| compound | space group | system | functional | remark | result | expt. |
|---|---|---|---|---|---|---|
| 6R-TaS2 | R3m | sheet, 3 layers | rev-vdW-DF2 | - | density of states N(E) averaged over approximately EF ± 0.2 eV 0.622 states/eV per atom | - |
| C₅PbSi₄ | R3m | - | r2SCAN+rVV10 | doubtful: it includes the strain energy of another functional's geometry | formation energy from the elements 0.17 eV/atom | - |
| InSb2Ga6Al3P12 | C2 | - | PET-OMAD-S (machine-learned potential) | - | formation energy from the elements -0.24 eV/atom | - |
| PrHg2Cd | Fm-3m | Al substituting for Hg, 25% Al | PBEsol | not the ground state | density of states N(E) averaged over approximately EF ± 0.4 eV 1.685 states/eV per atom; near-EF spin polarization 74.52 %; total spin magnetic moment of the cell 4.723 μB; largest atomic spin magnetic moment 2.053 μB | - |
| MoN₄TaW₂(112̄0) surface | P3m1 | 4.3 Å film | r2SCAN | - | calculated electronic band gap 0.00 eV | - |
| As₅Ga₄In | R3m | - | PET-OMat-S (machine-learned potential) | - | G_Hill 33.30 GPa; Hill-averaged Young's modulus 83.34 GPa; C11 104.5 GPa; C12 33.15 GPa; C13 27.76 GPa; C33 116.4 GPa | - |
| Cs₂O(112̄0) surface | R3̄m | 4.3 Å film | HSE06@PBE | - | calculated electronic band gap 1.96 eV | Cs2O (R-3m): band gap = 2.0 eV (n-type) |
| CdLi₄Mg₃ | R3̄m | indium at the magnesium position (In(Mg)) (8-fold site), 1 in 12 | r2SCAN | - | length of lattice vector a 4.743 Å; c-axis length 23.24 Å; average bond length at the dopant site (8 nearest neighbors) 2.884 Å; relative change in volume per atom -1.128 % | - |
| CsK₄(010) surface | C2/m | 14.7 Å film | LDA | - | E_surf 0.11 J/m^2 | - |
| Cd₄MgSe₅ | Cm | neutral selenium vacancy (V(Se)) (site 1 of 5), 30-atom cell, from the pure elements | PBE | - | formation energy 2.86 eV | - |
| wurtzite CdS | P6₃mc | - | PBE0 | - | calculated electronic band gap 2.85 eV | band gap = 2.4 eV (bulk) |
| 1T-VS2 | P-3m1 | - | LDA | - | density of states N(E) averaged over approximately EF ± 0.2 eV 0.655 states/eV per atom; average Fermi velocity 3.583 10⁵ m/s | - |
| C₃Ge₂Si₄Sn | Cm | - | GFN1-xTB (tight binding) | - | density of states N(E) averaged over approximately EF ± 0.4 eV 0.218 states/eV per atom | - |
| Au2O3 | Fdd2 | (010) surface, 12.8 Å film | HSE06@PBE | doubtful: the step to a band edge, which was taken from another method's bands, may not hold here | calculated minimum direct band gap 1.185 eV | - |
| CrN₂Zr(110) surface | P4/mmm | 6.6 Å film | PBEsol | - | calculated electronic band gap 0.00 eV | - |
| Zr4Nb2CN5 | P2/m | close pair | rSCAN | doubtful: it includes the strain energy of another functional's geometry | pair association energy (negative favors association) 0.123 eV | - |
| GeLaSi(100) surface | I4̄m2 | 8.6 Å film | PBE | - | electron work function 3.14 eV | - |
| AlAsIn₂Sb₂ | P3m1 | zinc at the aluminum position (Zn(Al)), 1 in 4 | r2SCAN | - | length of lattice vector a 4.392 Å; c-axis length 11.02 Å; average bond length at the dopant site (4 nearest neighbors) 2.625 Å; relative change in volume per atom -0.891 % | - |
| AlN | Fm-3m | (110) surface, 7.2 Å film | MEAM (force field) | - | E_surf 2.72 J/m^2 | - |
| wolframite InO₄Ta | - | - | SevenNet-0 (machine-learned potential) | - | formation energy from the elements -2.39 eV/atom | - |
| Sb₂Se₂Te | R3̄m | arsenic at the tellurium position (As(Te)), 1 in 7 | PBE+D3(BJ) | - | length of lattice vector a 4.080 Å; c-axis length 28.50 Å; average bond length at the dopant site (6 nearest neighbors) 2.939 Å; relative change in volume per atom -1.739 % | - |
| Ni₂Sc | Fd3̄m | hafnium at the scandium position (Hf(Sc)), 1 in 8 | PBEsol | - | density of states N(E) averaged over approximately EF ± 0.4 eV 0.773 states/eV per atom | - |
| NbWO4 | Cmmm | (100) surface, 3.5 Å film | LDA | - | average nearest-neighbor distance ⟨dNN⟩ 1.937 Å; film thickness (nucleus to nucleus) 2.632 Å; minimum interatomic distance 1.904 Å | - |
| Hf4C3N | R-3m | S substituting for C (site 2 of 2), 1 in 12 | optB88-vdW | - | density of states N(E) averaged over approximately EF ± 0.4 eV 0.211 states/eV per atom | - |
| BPS4 | I-4 | - | r2SCAN | - | length of lattice vector a 5.338 Å; c-axis length 8.026 Å | - |
| Ga₃In₃S₂Se₄ | Cm | - | SevenNet-l3i5+D3(BJ) (machine-learned potential) | - | formation energy from the elements -0.55 eV/atom | - |
| InBiSb2Te6 | - | sheet | HSE06 | - | calculated electronic band gap 0.80 eV | - |
| B₃Fe₂Ni | Cmcm | - | PET-OMat-S (machine-learned potential) | - | G_Hill 140.3 GPa; Hill-averaged Young's modulus 356.0 GPa; Poisson's ratio (Hill) 0.269 | - |
| Cu₃PTe₄ | I4̄2m | zinc at the copper position (Zn(Cu)) (site 1 of 2), 1 in 12 | r2SCAN | - | density of states N(E) averaged over approximately EF ± 0.4 eV 0.277 states/eV per atom | - |
| MoW₅(010) surface | Cmmm | 9.0 Å film | PBE | - | average nearest-neighbor distance ⟨dNN⟩ 2.690 Å; film thickness (nucleus to nucleus) 6.618 Å; minimum interatomic distance 2.677 Å | - |
| CNTaZr | P4/mmm | sulfur at the nitrogen position (S(N)), 1 in 8 | MACE-MPA-0 (machine-learned potential) | - | substitution energy E_sub 1.98 eV | - |
| Al₂AsP(112̄0) surface | P3m1 | 9.8 Å film | HSE06@PBE | - | E_vac − E_CBM 3.61 eV | - |